1. AcBaSiO3N (space group Pnma, #62): SCAN volume 15.0 Å³/atom
2. ZrSnSe3 (space group R-3): rev-vdW-DF2 volume 27.7 Å³/atom
3. Al3LaC3 (space group P6_3/mmc, #194): DFT-r2SCAN volume 13.4 Å³/atom
4. Na2NbO6As (space group C2/c, #15): DFT-r2SCAN volume 13.6 Å³/atom